Simulation summary

At the DFT (LDA) level, polar orthorhombic (Pca21) Hf0.5Zr0.5O2 with Zn on 3.12% of the cation sites and compensating vacancies on 1.56% of the O sites ((111) film at +2% biaxial strain, one quasi-random Zr16Hf15ZnO63 cell, uniform polarization reversal with the polar and spacer layers swapping roles) (remark: not checked against measurements) shows a ΔE between final and initial polarization states, E_final − E_initial, with dopants kept on their original sites of 12.7 meV per formula unit and a c-axis spontaneous polarization, half the polarization change on switching of 48.0 μC/cm².